Calculated properties

When PtAl4Ge5 (P-1) is calculated with DFT-r2SCAN, the signed distance to the hull of all other phases (positive above) is 2 meV atom⁻¹ and the total DOS at the Fermi energy is 0.14 per eV per atom.